DFT results

InB in P2_1 by DFT (r2SCAN) => calculated band gap 0.00 eV
LaThCo4B4 in F222 by DFT (r2SCAN) => enthalpy of formation -0.41 eV atom⁻¹
NiCo4 in P2_1/m, (010)-oriented surface by DFT (r2SCAN) => γ_surf 2.28 J/m2
AlCrSi2 in Cmcm by DFT (r2SCAN) => total magnetic moment per atom 0.00 μB/atom
ZrV2O6 in C2/c by r²SCAN+U => ρ 5.06 g cm⁻³, ΔE vs. competing phases 26 meV per atom
Ti4Te5 in P6_3/mmc by r²SCAN+rVV10 => volume per atom 23.6 Å3/atom
KCuCl3 in Pnma by r²SCAN+U => shear elastic modulus 10 GPa, E 26 GPa
Pd2V in Immm by DFT (r2SCAN) => enthalpy of formation -0.31 eV atom⁻¹
Cu3InAlBi3 in P1 by r²SCAN+rVV10 => ρ 8.28 g cm⁻³, ΔE vs. competing phases 39 meV per atom, atomization energy per atom 3.37 eV atom⁻¹, density of states at the Fermi level 0.21 per eV per atom
Fe2Mg2O5 in P-3m1 by DFT (r2SCAN) => highest magnetic moment on any atom 3.50 μB, spontaneous magnetization 0.00 T, energy of the lowest non-ferromagnetic order relative to the ferromagnetic state -297 meV per magnetic atom
Cr8NiCd3S16 in Cc, (110)-oriented surface by DFT (r2SCAN) (remark: may be polar) => γ_surf 0.96 J/m2
CoY2Se2F4 in Pm by r²SCAN+rVV10 => total magnetic moment per atom 0.00 μB/atom
U3N5 in Fdd2 by DFT (r2SCAN) => ρ 11.46 g cm⁻³, ΔE vs. competing phases 26 meV per atom, atomization energy per atom 6.68 eV atom⁻¹
Ti4MnGaAl2 in Pmmm, (021) surface by DFT (r2SCAN) => E_vac − EF 4.41 eV
Al2Sc4FeCu5O13 in P-6m2 by r²SCAN+U => ρ 4.60 g cm⁻³, ΔE vs. competing phases 92 meV per atom
β-cristobalite silicon(IV) oxide in I-42d, (100)-oriented surface by DFT (r2SCAN) => ionisation energy 8.67 eV; vs experimental value: SiO2 (amorphous): ionisation energy 9.4 eV
BeLi2Cl4 in I-42m by DFT (r2SCAN) => volume per atom 21.7 Å3/atom
NiZn7O8 in Cm by r²SCAN+U => total magnetic moment per atom 0.00 μB/atom
Al4RuFe3 in I4/mmm by DFT (r2SCAN) => shear elastic modulus 60 GPa, E 156 GPa
Th2SrH6 in P-3m1, (01-13)-oriented surface by DFT (r2SCAN) => γ_surf 1.14 J/m2
VNbO4F2 in P1 by r²SCAN+rVV10 => enthalpy of formation -2.89 eV atom⁻¹
Ruddlesden-Popper ZrSr2O4 in I4/mmm by DFT (r2SCAN) => enthalpy of formation -3.38 eV atom⁻¹
barium diiodide in Fm-3m by hybrid DFT (HSE06) => calculated Eg^dir 4.51 eV
SrCoPd in P21/m by DFT (r2SCAN) => volume per atom 21.6 Å3/atom
Nb5FeO14 in P1 by DFT (r2SCAN) => calculated band gap 1.74 eV
Al2Ge2O7 in C2/c by DFT (r2SCAN) => enthalpy of formation -2.48 eV atom⁻¹
VSb3S6 in Cmcm by r²SCAN+rVV10 => enthalpy of formation -0.38 eV atom⁻¹
TaSnLaO6 in P-1, ISPIN = 1 by r²SCAN+rVV10 => calculated band gap 2.21 eV
Pt2IrFe2 in I4/mmm by DFT (r2SCAN) => total magnetic moment per atom 0.00 μB/atom
ZrSeF2 in I-4m2 by r²SCAN+rVV10 => ρ 4.22 g cm⁻³, ΔE vs. competing phases 175 meV per atom, atomization energy per atom 5.58 eV atom⁻¹
YLaC2 in Pmn2_1 by DFT (r2SCAN) (remark: the magnetic order is undecided) => total magnetic moment per atom 0.03 μB/atom
Ca6Pd5RhF24 in P-1 by hybrid DFT (HSE06) => total magnetic moment per atom 0.00 μB/atom